{"compound": "Pt2PdNi6 (100) surface", "space_group": "P42/mnm", "system": "11.5 Å thick", "method": "optPBE-vdW", "magnetic moment [μB/atom]": 0.58}